At the vdW-DF-cx level, GeAs₂Se₄ (space group R-3m, no. 166) shows a calculated density of 5.74 g/cm³ and a signed distance to the hull of all other phases (positive above) of 1 meV atom⁻¹.
At the DFT (r2SCAN) level, Rb₂Cr₃Te₆ (space group C2/m, no. 12) shows a calculated density of 5.06 g/cm³, a signed distance to the hull of all other phases (positive above) of -4 meV atom⁻¹, a crystal binding energy relative to isolated atoms of 3.03 eV/atom and a Fermi-level density of states of 0.19 per eV per atom.
According to optB86b-vdW, Dy₂Sc (space group P6₃/mmc, no. 194) has a calculated density of 7.34 g/cm³, a signed distance to the hull of all other phases (positive above) of 32 meV atom⁻¹ and a Fermi-level density of states of 1.37 per eV per atom.
At the r2SCAN+rVV10 level, MgMnTe2 (space group P-4m2) shows a calculated density of 4.32 g/cm³, a signed distance to the hull of all other phases (positive above) of 19 meV atom⁻¹ and a crystal binding energy relative to isolated atoms of 3.35 eV/atom.